crystal; space group; case; method; remark; result
GaN; -; F_i-Si_Ga, charge 0, Cs symmetry, local vibrational mode: the 5th highest of 10 found about its light atoms, mostly of atoms other than the defect's Si and F; r2SCAN meta-GGA; "further local modes may be missing; may lie within the host's longitudinal optical band"; ²⁸Si→³⁰Si isotope shift of the harmonic frequency for the defect's Si atom -1.7 cm^-1
ZnO; -; Li_i-Ag_Zn, charge 0, Cs symmetry, local vibrational mode: the 2nd highest of 6; r2SCAN meta-GGA; "its lab check passed, but had no case like this; may lie within the host's longitudinal optical band"; change in harmonic vibrational wavenumber on substituting ⁶Li for ⁷Li in the defect 10.0 cm^-1
monoclinic ZrO2; P21/c; N on O's site next to Si on Zr's site, charge -1, at a 4-fold site of O, C1 symmetry, local vibrational mode: the 2nd highest of 3; r2SCAN meta-GGA; "its lab check passed, but had no case like this; may lie within the host's longitudinal optical band"; "²⁸Si→³⁰Si isotope shift of the harmonic frequency for the defect's Si atom -3.6 cm^-1; harmonic ¹⁴N → ¹⁵N isotope shift for the defect N atom -3.0 cm^-1"
4H-SiC; P63mc; C on Si's site next to vanadium (V, which isn't a vacancy) on Si's site, 4H polytype, charge +1, Cs symmetry, local vibrational mode: the 3rd highest of 6 found about its light atoms, in a phonon gap; r2SCAN meta-GGA; "its lab check passed, but had no case like this; the defect has a further local mode, which wasn't calculated"; "¹²C→¹³C isotope shift of the harmonic frequency for the defect's C atom -2.8 cm^-1; harmonic isotope shift ν(¹³C) − ν(¹²C) for one C neighbor 1.68 Å from the defect's C -4.8 cm^-1"
AlN; -; N_i-Sc_Al, charge +2, C1 but nearly Cs symmetry, local vibrational mode: the only one, mainly a stretch of N-N; r2SCAN meta-GGA; -; "harmonic ¹⁴N → ¹⁵N isotope shift for the defect N atom -30.9 cm^-1; harmonic mode shift Δν on ¹⁵N labelling of one ¹⁴N site 1.19 Å away from the defect N -30.5 cm^-1"
GaAs; -; Li_i-Cu_Ga, charge -1, C3v symmetry, local vibrational mode: the highest of 2, mainly a stretch of Cu-Li; r2SCAN meta-GGA; -; change in harmonic vibrational wavenumber on substituting ⁶Li for ⁷Li in the defect 26.7 cm^-1
monoclinic HfO2; -; H_i-Nb_Hf, charge -1, C1 symmetry, local vibrational mode: the highest of 3, mainly a stretch of Nb-H; r2SCAN meta-GGA; -; "deuterium isotopic shift Δν in the harmonic approximation (D substituted for the defect H) -508.1 cm^-1; ν(H)/ν(D) (harmonic, H → D at the defect) 1.403"
beta-Ga2O3; -; Zn_Ga-Si_Ga, charge 0, at a 4-fold site of Ga, C1 symmetry, local vibrational mode: the 3rd highest of 4, mainly a stretch of O-Si; r2SCAN meta-GGA; "its lab check passed, but had no case like this; may lie within the host's longitudinal optical band"; "²⁸Si→³⁰Si isotope shift of the harmonic frequency for the defect's Si atom -7.8 cm^-1; ¹⁶O → ¹⁸O isotope shift of the harmonic frequency for an O atom 1.66 Å from the defect Si atom -20.2 cm^-1"
InP; -; O_P-N_P, charge -1, C1 but nearly Cs symmetry, local vibrational mode: the 5th highest of 5; r2SCAN meta-GGA; -; harmonic ¹⁴N → ¹⁵N isotope shift for the defect N atom -9.1 cm^-1
c-In2O3; -; V_In-Si_In, charge -2, C1 symmetry, local vibrational mode: the 3rd highest of 4; r2SCAN meta-GGA; its lab check passed, but had no case like this; ²⁸Si→³⁰Si isotope shift of the harmonic frequency for the defect's Si atom -9.7 cm^-1
MgO; -; H_i-Li_Mg, charge 0, Cs symmetry, local vibrational mode: the 2nd highest of 2, a bend or wag of H across its bond to O; r2SCAN meta-GGA; -; "deuterium isotopic shift Δν in the harmonic approximation (D substituted for the defect H) -311.1 cm^-1; ν(H)/ν(D) (harmonic, H → D at the defect) 1.342; change in harmonic vibrational wavenumber on substituting ⁶Li for ⁷Li in the defect 5.3 cm^-1"